r2SCAN+D3(BJ) gives CdAt2 [R-3m] (remark: doubtful) a hole conductivity effective mass (directional harmonic mean) of 0.767 mₑ.
r2SCAN+D4 gives Zn3STeSe [Cc] a hole conductivity effective mass (directional harmonic mean) of 0.336 mₑ.
PBEsol predicts that CaHgI2 [R-3m] has a hole conductivity effective mass (directional harmonic mean) of 0.535 mₑ, an arithmetic mean of the Voigt and Reuss shear moduli of 5.06 GPa, an aggregate Young's modulus Y (VRH) of 12.58 GPa, an elastic tensor component C11 of 20.66 GPa and an elastic tensor component C12 of 5.15 GPa.
PBEsol gives Be2Zn2Se3S [Cm] a hole conductivity effective mass (directional harmonic mean) of 0.364 mₑ, an arithmetic mean of the Voigt and Reuss shear moduli of 40.63 GPa, an aggregate Young's modulus Y (VRH) of 103.2 GPa, a highest zone-center phonon frequency of the computed cell of 529.9 1/cm, a ΔH_mix relative to BeZnSe2 (Cm) and BeZnS2 (Cm) of 12.88 meV per atom and a Poisson's ratio (Voigt–Reuss–Hill average) of 0.270.
HSEsol gives CuHg2GaTe4 [I-42m] a hole conductivity effective mass (directional harmonic mean) of 0.108 mₑ.
r2SCAN gives Cs4Au2BiSb [Amm2] a hole conductivity effective mass (directional harmonic mean) of 1.311 mₑ.
PBEsol predicts that Rb2PbSe2O8 [R-3m] has a hole conductivity effective mass (directional harmonic mean) of 2.773 mₑ, an arithmetic mean of the Voigt and Reuss shear moduli of 17.29 GPa, an aggregate Young's modulus Y (VRH) of 45.13 GPa, an elastic tensor component C11 of 62.16 GPa and an elastic tensor component C12 of 32.42 GPa.
PBEsol predicts that Li2RhO2F [P-3m1] (remark: doubtful) has a hole conductivity effective mass (directional harmonic mean) of 5.683 mₑ.
HSEsol gives FrCs3I4 [Cmmm] (remark: doubtful) a hole conductivity effective mass (directional harmonic mean) of 1.134 mₑ.
r2SCAN gives MgZn5Se6 [P3m1] a hole conductivity effective mass (directional harmonic mean) of 0.377 mₑ.
optB88-vdW gives AuPSe4 [P-1] a hole conductivity effective mass (directional harmonic mean) of 1.752 mₑ.
PBEsol gives Bi6O8S [R-3] (remark: doubtful) a hole conductivity effective mass (directional harmonic mean) of 1.647 mₑ.
mBEEF predicts that Mg7BeSe8 [P3m1] has a hole conductivity effective mass (directional harmonic mean) of 0.659 mₑ.
PBEsol predicts that InPbI2Br [Cm] has a hole conductivity effective mass (directional harmonic mean) of 0.698 mₑ, an arithmetic mean of the Voigt and Reuss shear moduli of 5.78 GPa, an aggregate Young's modulus Y (VRH) of 14.79 GPa, a Poisson's ratio (Voigt–Reuss–Hill average) of 0.281 and a polycrystalline longitudinal elastic wave velocity vl of 1.843 km/s.
r2SCAN predicts that Sr2ZrPbO6 [R3] (remark: doubtful) has a hole conductivity effective mass (directional harmonic mean) of 1.160 mₑ and a highest zone-center phonon frequency of the computed cell of 733.5 1/cm.
PBEsol gives pyrochlore Lu2Zr2O7 [Fd-3m] a hole conductivity effective mass (directional harmonic mean) of 1.211 mₑ, an arithmetic mean of the Voigt and Reuss shear moduli of 91.95 GPa, an aggregate Young's modulus Y (VRH) of 235.4 GPa, an elastic tensor component C11 of 321.3 GPa and an elastic tensor component C12 of 107.1 GPa.
PBEsol predicts that Sr2CdPbS4 [P2/m] has a hole conductivity effective mass (directional harmonic mean) of 0.520 mₑ, an arithmetic mean of the Voigt and Reuss shear moduli of 28.00 GPa, an aggregate Young's modulus Y (VRH) of 72.69 GPa, a Poisson's ratio (Voigt–Reuss–Hill average) of 0.298 and a polycrystalline longitudinal elastic wave velocity vl of 4.312 km/s.
LAK gives Al3AsSb2 [Imm2] a hole conductivity effective mass (directional harmonic mean) of 0.238 mₑ.
LDA predicts that LiAlS2 [P63/mmc] has a hole conductivity effective mass (directional harmonic mean) of 0.733 mₑ.
r2SCAN predicts that MgLi2TiSe4 [I-4] has a hole conductivity effective mass (directional harmonic mean) of 1.222 mₑ and a highest zone-center phonon frequency of the computed cell of 349.2 1/cm.
LDA predicts that ordered Cs0.25Rb0.75O [C2] (remark: doubtful) has a hole conductivity effective mass (directional harmonic mean) of 4.239 mₑ.
PBEsol gives LuY2N3 [Imm2] a hole conductivity effective mass (directional harmonic mean) of 1.512 mₑ, an arithmetic mean of the Voigt and Reuss shear moduli of 34.03 GPa, an aggregate Young's modulus Y (VRH) of 93.47 GPa, a Poisson's ratio (Voigt–Reuss–Hill average) of 0.373 and a polycrystalline longitudinal elastic wave velocity vl of 5.168 km/s.
EV93 predicts that InSb2O4Br [P4/mmm] has a hole conductivity effective mass (directional harmonic mean) of 0.812 mₑ.
r2SCAN predicts that CsKNa2C4 [Pmm2] (remark: doubtful) has a hole conductivity effective mass (directional harmonic mean) of 1.856 mₑ.
r2SCAN predicts that Sr2LuAgF8 [I4/mmm] (remark: doubtful) has a hole conductivity effective mass (directional harmonic mean) of 7.908 mₑ.
r2SCAN+D4 gives ordered AlP0.875As0.125 [R3m] a hole conductivity effective mass (directional harmonic mean) of 0.436 mₑ.
r2SCAN gives LiCuSc2S4 [I-42m] a hole conductivity effective mass (directional harmonic mean) of 2.580 mₑ.
PBEsol gives KGaSnSeS3 [P1] a hole conductivity effective mass (directional harmonic mean) of 0.981 mₑ, an arithmetic mean of the Voigt and Reuss shear moduli of 9.41 GPa, an aggregate Young's modulus Y (VRH) of 23.71 GPa, a Poisson's ratio (Voigt–Reuss–Hill average) of 0.260 and a polycrystalline longitudinal elastic wave velocity vl of 2.927 km/s.
r2SCAN+SOC gives KInSTe [Cc] a hole conductivity effective mass (directional harmonic mean) of 0.735 mₑ.
LDA gives Al2Ge2O7 [C2/m] a hole conductivity effective mass (directional harmonic mean) of 1.808 mₑ.
r2SCAN predicts that Ca4AsTe2Cl [I4/mmm] has a hole conductivity effective mass (directional harmonic mean) of 0.742 mₑ.
PBEsol predicts that Rb2CdFCl3 [Immm] has a hole conductivity effective mass (directional harmonic mean) of 1.046 mₑ, an arithmetic mean of the Voigt and Reuss shear moduli of 10.24 GPa, an aggregate Young's modulus Y (VRH) of 27.19 GPa, a Poisson's ratio (Voigt–Reuss–Hill average) of 0.328, a polycrystalline longitudinal elastic wave velocity vl of 3.336 km/s and a shear sound speed (polycrystalline) of 1.689 km/s.